Calculated properties

With strained cells' stresses (r2SCAN+rVV10), we obtain for Cd2Se3S (space group P2_1, No. 4) (temperature: 600, bands: hse06, carriers: holes, doping: 19) a longitudinal modulus M passed to AMSET of 94 GPa.